{"formula": "clean Cu(100)", "case": "ordered monolayer of the phosphonic acid C18H39O3P (R-PO(OH)2 → RPO3* + H2, R = octadecyl), 2-molecule cell, 5.26 molecules/nm²", "xc": "optB88-vdW on rev-vdW-DF2 geometries", "remark": "not checked against measurements; noisy by about 0.05 eV", "work function of the uncoated surface [eV]": 4.83}
{"formula": "clean Mo(110)", "case": "ordered monolayer of the phosphonic acid C12H11O3P (R-PO(OH)2 → RPO3H* + ½ H2, R = biphenyl-4-yl), 2-molecule cell, 4.77 molecules/nm²", "xc": "optB88-vdW on rev-vdW-DF2 geometries", "remark": "not checked against measurements; noisy by about 0.05 eV", "work function of the uncoated surface [eV]": 4.85}